First-principles data

orthorhombic Cu3Al (Pmmn), V_Cu–V_Al complex, with b the longer of the a and b axes / DFT (r2SCAN) (remark: not checked against measurements; its lowest form is 2 × Cu vacancy plus Cu on Al's site; a lower path may exist) / migration volume (along b) 2.7 Å³ / Vineyard attempt frequency (along b) 9.4 THz / magnitude of the saddle's imaginary frequency (along b) 3.6 THz
cubic STO (Pm-3m), cubic perovskite structure, in tension along [110], other stresses relaxed / DFT (r2SCAN) (remark: in r2SCAN the structure is unstable, or nearly so, even before it's strained; run without spin, though a magnetic state lies lower at the highest stress) / true tensile stress (at 1% tensile strain) 2.97 GPa / true tensile stress (at 2.5% tensile strain) 7.20 GPa / true tensile stress (at 5% tensile strain) 13.8 GPa / true tensile stress (at 7.5% tensile strain) 19.8 GPa / true tensile stress (at 10% tensile strain) 25.3 GPa / true tensile stress (at 12.5% tensile strain) 30.3 GPa
gaseous Zr(SH)3⁻, singlet, rearranged, anion of: tris(sulfanyl)zirconium / ωB97X-D3(BJ) / zero-point energy 0.673 eV / lowest harmonic wavenumber 86 cm-1 / highest harmonic wavenumber 2744 cm-1
decomposition of the OH adsorbate to H and O adatoms on molybdenum (321) / rev-vdW-DF2 (remark: this method missed its lab check) / activation barrier from the adsorbed reactant 0.82 eV
AlCl3 adsorbed on chlorinated m-HfO2(-111) (2.3 nm⁻² terminal Cl, 6.9 nm⁻² bridging Cl), undissociated, 0.76 molecules/nm² / rev-vdW-DF2//r²SCAN+rVV10 (remark: not checked against measurements; counts from the monomer, though the vapour can be largely dimers) / adsorption energy (negative if bound) -0.88 eV
elementary step O3* → O2* + O* on O-covered Rh(111) with 9.9 preadsorbed O atoms per nm², supercell area of 1.01 nm² / harmonic transition-state theory on optB88-vdW//rev-vdW-DF2 (remark: the same calculation in rev-vdW-DF2 missed its lab check on clean surfaces' barriers; the layer rearranges into a higher form than its reference, and a lower one may exist; it may split as it lands; the saddle has no imaginary mode on a rigid slab; the search may have missed a lower arrangement of the layer) / log10 of the forward rate constant in s⁻¹ (200 °C) 10.9 / log10 of the forward rate constant in s⁻¹ (300 °C) 11.2 / log10 of the forward rate constant in s⁻¹ (400 °C) 11.4
splitting of surface-bound CNH2 into surface-bound CNH and one hydrogen adatom on the nickel/silicon-terminated (010) face of NiSi (b the shortest axis, c the longest) / RPBE//rev-vdW-DF2 / activation barrier from the adsorbed reactant 1.13 eV
aqueous cleavage of the Si-H bond of Si(BH3⁻)(SiH3)(OH)-H (a cluster model of silicon with boron) by F⁻, microsolvated by 3 extra waters, 1 mol/L etchant, associative route / PBE0-D3(BJ)/SMD//B3LYP-D4 (remark: this method missed its lab check; continuum solvation is poor at so high a charge) / Gibbs energy barrier at 25 °C (largest rise from the reactants or any minimum reached first) 110.8 kJ/mol / log10 of the Eyring rate per bond in s⁻¹ (25 °C, 1 mol/L of etchant) -6.6
aqueous reaction HF + H10N6OSi4 (SMILES O[Si]12N[SiH]3N[SiH](N[SiH](N3)N1)N2) → H11FN6OSi4 (SMILES N[SiH]1N[SiH]2N[SiH](N1)N[Si](O)(F)N2), 1 mol dm⁻³ in pure water, undissociated forms, no explicit solvent / LC-ωPBE-D3(BJ)/SMD//B3LYP-D4 (remark: checked against only a few measurements; the continuum hydrates HF too weakly) / Gibbs energy of reaction at 25 °C -120.7 kJ/mol
alpha-Al2O3 (R-3c), interstitial W, charge +1, spin 1/2, about Ci symmetry, nucleus: Al with 6 O at 1.83 to 2.01 Å, 2.86 Å from the atom with the most spin, mean of 2 alike / hybrid DFT (HSE06) (remark: the isotropic part lacks core polarization) / principal ²⁷Al hyperfine value (smallest in size) 6.70 MHz / principal ²⁷Al hyperfine value (middle in size) 7.07 MHz / principal ²⁷Al hyperfine value (largest in size) 8.43 MHz
amorphous 1:3:2 indium-gallium-zinc oxide, O atom (bonded to 2 Ga and 1 Zn at 1.82 to 1.92 Å), quenched sample no. 3, free of defects / DFT (r2SCAN) (remark: such values missed their lab check; a learned potential made the glass) / quadrupole coupling C_Q of ¹⁷O 4.88 MHz / field-gradient asymmetry η 0.46
N on O's site in amorphous In-Ga-Zn oxide (In:Ga:Zn = 1:1:2), at an O site originally bonded to Zn at 1.96 Å, Zn at 1.97 Å, Zn at 2.12 Å, In at 2.17 Å / HISS (remark: a learned potential made the glass; not checked against measurements, and a related check on crystals missed; one site in one model) / transition level below conduction band (+1/-1) 1.70 eV / transition level above valence band (+1/-1) 1.62 eV
amorphous InGaZnO4 (cooled at 270 K/ps), O atom (bonded to 1 In, 2 Ga and 1 Zn; 3.36 Å from the defect) at interstitial H (charge +1; as a hydroxyl; nearest metals Ga at 2.4 Å, Zn at 2.5 Å, Zn at 2.6 Å, In at 2.9 Å and Zn at 2.9 Å) / DFT (r2SCAN) (remark: such values missed their lab check; a learned potential made the glass; includes a lasting rearrangement of the glass) / quadrupole coupling C_Q of ¹⁷O 1.54 MHz / field-gradient asymmetry η 0.73
HF2⁻-induced splitting of the Si–N bond of the water-solvated silicon nitride cluster SiF3-N(SiH3)2, microsolvated by 3 extra waters, 1 mol/L etchant, associative route / DLPNO-CCSD(T)/CBS//B3LYP-D4 plus ωB97M-V/SMD solvation (remark: this method missed its lab check) / Gibbs energy of the fourth transition state relative to the separated reactants (Si-N breaks, 25 °C) -52.5 kJ/mol / Gibbs energy of the product complex relative to the separated reactants (25 °C) -73.6 kJ/mol
MgO(100)-supported Ta_4 cluster (bare support), most stable isomer lying flat on the surface / r²SCAN+rVV10 / shortest Ta-Ta distance within the cluster 2.44 Å / shortest distance to a surface O atom 2.11 Å / net Bader charge on the cluster -0.18 e / net Hirshfeld spin moment on the cluster 1.8 μB / adhesion energy against the free cluster frozen in this shape (positive if bound) 5.52 eV
non-crystalline Ga-Zn oxide of metal composition Ga:Zn = 5:1, O atom (bonded to 3 Ga; 2.31 Å from the defect) at an O vacancy (charge +2; the missing O was bonded to 4 Ga; nearest metals Ga at 1.9 Å, Ga at 2.1 Å, Ga at 2.2 Å, Ga at 2.4 Å and Ga at 3.6 Å) / DFT (r2SCAN) (remark: such values missed their lab check; a learned potential made the glass) / quadrupole coupling C_Q of ¹⁷O 6.40 MHz / field-gradient asymmetry η 0.32
β-Si3N4(0001) surface with 6.0 NH2 and 6.0 NH groups per nm², C atom (in C9H21O3Ti; bonded to 3 H and C; one of 6 alike) of the adsorbed product of the step N-H* + Ti(OiPr)4 → N-Ti(OiPr)3* + iPrOH, surface coverage 0.67 nm⁻² / HSE06 ΔSCF on r²SCAN+rVV10 geometries (remark: its lab check passed, but had no case like this; the product may have lower forms) / core-level C 1s binding energy (from the vacuum level of the adsorbate-free surface, calibrated to one measured line) 289.22 eV
AlH(CH3)Cl_ads → Al(CH3)Cl_ads + H_ads on aluminum-terminated RuAl(100) / rev-vdW-DF2 (remark: this method puts whole depositions too far uphill) / reaction energy (each species adsorbed separately) 0.81 eV
amorphous 5:1:6 indium-gallium-zinc oxide, Ga atom (bonded to 4 O; 2.68 Å from the defect) at interstitial H (charge -1; as a hydroxyl; nearest metals Zn at 2.4 Å, Zn at 2.5 Å, Zn at 2.5 Å, Ga at 2.7 Å and In at 2.8 Å) / LAK on r²SCAN geometries (remark: such values missed their lab check; a learned potential made the glass; it may ionize in a larger cell; metals trap two of the electrons, and in HSE06 such forms are almost never as stable as charge +1; includes a lasting rearrangement of the glass) / quadrupole coupling C_Q of ⁷¹Ga 18.7 MHz
aqueous cleavage of the Si-N bond of Si(OPO(OH)2)(OH)2-NHSiH3 (a cluster model of nitride in phosphoric acid) by HF with H3O⁺, microsolvated by 3 additional H2O, c(preassociated etchant) = 1 mol/L, associative path / ωB97M-V/C-PCM//B3LYP-D4 (remark: this method missed its lab check; ωB97M-V's Si-N barriers are far below those from measured etch rates) / Gibbs energy barrier at 25 °C (largest rise from the reactants or any minimum reached first) 17.7 kJ/mol / log10 of the Eyring rate per bond in s⁻¹ (25 °C, 1 mol/L of preassociated etchant) 9.7
fcc-Rh(111)/hcp-Re(0001)/fcc-Rh(111) with a 4-atomic-layer Re film, bottom layer first, strain ≤ 1.7%, close-packed directions parallel, both leads aligned / DFT (r2SCAN) (remark: an idealized interface; a lower structure may exist) / interlayer spacing (between the Re and the upper Rh) 2.14 Å / shortest Re-Rh distance (between the Re and the upper Rh) 2.65 Å
zinc-blende indium phosphide (F-43m), Cl_i, lowest-energy structure on the migration pathway / hybrid DFT (HSE06) (remark: the same calculation in r2SCAN missed its lab check) / relaxation volume (charge +1, Fermi level at the valence band top) 25.7 Å³ / relaxation volume (charge +1, Fermi level at the conduction band bottom) 39.9 Å³
AlH(CH3)2 adsorbed on the Al/Rh-terminated RhAl(110) surface / RPBE//rev-vdW-DF2 (remark: the same calculation in rev-vdW-DF2 missed its lab check on binding energies; a bond is so stretched that an adsorbate may be little more than its pieces) / harmonic free energy of adsorption at 10 Pa (200 °C) -0.42 eV / harmonic free energy of adsorption at 10 Pa (300 °C) -0.17 eV / harmonic free energy of adsorption at 10 Pa (400 °C) 0.08 eV
(101)-oriented α-cristobalite SiO2 capped with 4.9 Cl atoms per nm² of surface, reaction BuSH → SBu* + H* (by S-H scission, opening one of the surface's Si-O bonds; BuSH = butanethiol), surface cell area 1.63 nm² / r²SCAN+rVV10 / length of the new H-O bond in the product 0.96 Å / length of the new S-Si bond in the product 2.11 Å
reaction H2O* + O* → 2 OH* on Si-terminated tetragonal MoSi2(112) / RPBE//rev-vdW-DF2 (remark: not checked against measurements) / reaction energy (each species adsorbed separately) -1.58 eV
gaseous SiCl3(OMe), name: trichloro(methoxy)silane / r²SCAN-D4//ωB97X-D3(BJ) (remark: not checked against measurements) / vertical ionization energy 10.65 eV / adiabatic ionization energy 10.24 eV / adiabatic electron affinity 0.51 eV / anion vertical detachment energy 2.59 eV
elementary step MoBr4* + SiI3* → MoBr3* + SiBrI3* on Si-terminated Mo3Si(110) / RPBE//rev-vdW-DF2 / activation barrier from the separately adsorbed reactants 1.12 eV
In-deficient site (V_In) with 3 H added, close to the a-HfO2/a-In3GaZn2O8 interface, 3.2 Å from interface 1 on the amorphous In3GaZn2O8 side / HISS (remark: one site in one model; includes a wider rearrangement of the stack; a broken-symmetry spin state; not checked against measurements) / binding energy (positive if bound) relative to 3 free H atoms (charge +2 before and after) 13.78 eV / binding energy (positive if bound) relative to 3 free H atoms (Fermi level at the VBM of amorphous In3GaZn2O8) 13.78 eV
wurtzite gallium nitride (P63mc), W_Ga, spin state with total moment 0 μB for defect charge +3 and 1 μB for defect charge +2 / hybrid DFT (HSE06) / mass-weighted displacement ΔQ between the charge states (+3/+2) 1.41 amu^½ Å / largest displacement of an atom between the charge states (+3/+2) 0.08 Å
tetragonal Zr5Te4 (I4/m), DFT-r2SCAN optimised crystal structure / DFT (PBEsol) / product ρλ of resistivity and mean free path (constant mean free path, along a) 24.8 ×10⁻¹⁶ Ω m² / product ρλ of resistivity and mean free path (constant mean free path, along c) 27.1 ×10⁻¹⁶ Ω m² / product ρλ of resistivity and mean free path (constant mean free path, from the conductivity's mean over directions) 25.5 ×10⁻¹⁶ Ω m²
non-crystalline In-Zn oxide of metal composition In:Zn = 1:3, O atom (bonded to 2 In and 2 Zn; 2.67 Å from the defect) at interstitial H (charge -1; as H on metal; nearest metals Zn at 1.6 Å, Zn at 1.9 Å, In at 2.7 Å, Zn at 2.9 Å and Zn at 2.9 Å) / DFT (r2SCAN) (remark: not checked against measurements; a learned potential made the glass; usually not the lowest form at this charge; includes a lasting rearrangement of the glass; without the cell's charged background, about 0.2 eV higher per unit of positive charge; with the core hole its sign may differ) / initial-state O 1s binding-energy shift (relative to its element's mean in the defect-free film) 0.38 eV / initial-state O 1s binding-energy shift (relative to the same atom without the defect) 0.11 eV
the gas-phase dissociation PtBr(CO)⁻ → Pt(CO) + Br⁻ / ωB97M-V//ωB97X-D3(BJ) (remark: not checked against measurements; includes a large, rough spin-orbit shift; unsure, as CCSD(T) disagrees) / dissociation energy at 0 K 2.86 eV